Simulation summary

* CuCo4Ni3 (P-4m2): MACE-MPA-0 (machine-learned potential) second-order elastic constant C44 139.0 GPa, Poisson's ratio (Voigt–Reuss–Hill average) 0.281, polycrystalline longitudinal elastic wave velocity vl 6.201 km s⁻¹, vt (polycrystal) 3.425 km s⁻¹, Debye temperature (elastic) 509.4 K